First-principles data

Y2Ni2B2CN (P4mm)
functional: r²SCAN
remark: metallic, and in good metals electrons carry most of the heat
bulk-to-shear modulus ratio: 1.76
longitudinal elastic wave velocity (vl): 7.18 km/s
shear wave velocity: 4.08 km/s
average speed of sound: 4.54 km/s
TD: 595 K
κph,min: 1.7 W m-1 K-1

double perovskite Ca2CrReO6
functional: r2SCAN+U
bulk-to-shear modulus ratio: 2.05
longitudinal elastic wave velocity (vl): 7.12 km/s
shear wave velocity: 3.87 km/s
average speed of sound: 4.32 km/s
TD: 575 K
κph,min: 1.7 W m-1 K-1

Sc2Co2Si (Immm)
functional: r²SCAN
remark: metallic, and in good metals electrons carry most of the heat
bulk-to-shear modulus ratio: 2.21
longitudinal elastic wave velocity (vl): 6.22 km/s
shear wave velocity: 3.31 km/s
average speed of sound: 3.70 km/s
TD: 443 K
κph,min: 1.2 W m-1 K-1

WIr3Ga2 (P4/mmm)
functional: r²SCAN
remark: metallic, and in good metals electrons carry most of the heat
bulk-to-shear modulus ratio: 2.36
longitudinal elastic wave velocity (vl): 4.95 km/s
shear wave velocity: 2.57 km/s
average speed of sound: 2.88 km/s
TD: 354 K
κph,min: 0.96 W m-1 K-1